DFT results

formula	symmetry	case	functional	computed largest energy gap near the Fermi level [eV]	computed gap between the highest occupied and lowest unoccupied levels [eV]
Zn4Cd2S5Se	Pm	Al incorporated on the Cd sublattice (Al_Cd) (next to 3 S and 1 Se), 1 in 4	r2SCAN+D3(BJ)	2.047	0.000